First-principles data

| crystal | symmetry | system | theory | surface energy [J/m2] |
|---|---|---|---|---|
| Ag4 Mg1 Pd5 | P4/mmm | (101) surface plane, 9.3 Å film | DFT-PBEsol | 1.60 |